Computed values

Crystal  System  Functional  Remark  Result
polar Pca2_1 ZrO$_{2}$(001) slab between the (111) faces of two copper electrodes shorted together  8 cation planes thick, fcc Cu strained to fit the film, abrupt single-domain model, polarization counted from cubic fluorite  RPBE on r2SCAN+rVV10 geometries  the same calculation in r2SCAN+rVV10 missed its lab check; includes any change in the interface's bonding  change in the electron barrier on polarization switching (pointing away from the electrode minus toward it) -0.30 eV
platinum cluster (n = 2) on a bare TiN(111) substrate with an titanium-terminated surface  lowest form found, unreacted with the surface  PBEsol  the same calculation in r2SCAN+rVV10 missed its lab check; includes a change of the slab's own moment; the slab's magnetism may be an artefact  binding energy per atom against isolated adatoms (positive if bound) 0.04 eV; energy to detach one atom as an isolated adatom 0.09 eV; energy per atom relative to the bulk metal -1.02 eV
gas-phase dissociation TaCl4(OtBu)⁺ → TaCl4⁺ + OtBu  -  ωB97M-V//ωB97X-D3(BJ)  not checked against measurements  dissociation energy at 0 K 1.89 eV
gaseous IrCp(NH3)⁺  cation of: ammine(cyclopentadienyl)iridium  ωB97M-V//ωB97X-D3(BJ)  -  ground-state spin multiplicity 2